Computed values

compound & space group & system & method & distance from vanadium to the furthest atom in its first coordination sphere [angstrom] & ΔV/V0 [%] \\
\hline
Nb₃VAs₄Te₄ & C2, monoclinic & at a pressure of 4 GPa & r2SCAN & 3.074 & -4.370 \\